Simulation summary

1. alpha-Al2O3 (space group R-3c), Mg on Al's site next to Si on Al's site, charge +1, spin 1/2, about C1 symmetry, nucleus: Al with 6 O at 1.85 to 1.95 Å, 1.94 Å from the atom with the most spin: r2SCAN on HSE06 geometries aluminum-27 nuclear quadrupole coupling eQV_zz/h 3.49 MHz, net unpaired spin inside the atomic Voronoi polyhedron -0.005 electrons
2. wurtzite AlN (space group P63mc), Ti on Al's site next to interstitial H, charge -2, spin 1, about Cs symmetry, nucleus: Al with 4 N at 1.85 to 1.90 Å, 3.13 Å from the atom with the most spin: HSE06 aluminum-27 nuclear quadrupole coupling eQV_zz/h -3.46 MHz, quadrupolar asymmetry parameter η_Q 0.04, net unpaired spin inside the atomic Voronoi polyhedron 0.007 electrons, N_s↑ − N_s↓ in the atom's PAW sphere 0.002 electrons, atomic p spin population ρ_p (PAW sphere) 0.001 electrons, atomic d spin population ρ_d (PAW sphere) 0.002 electrons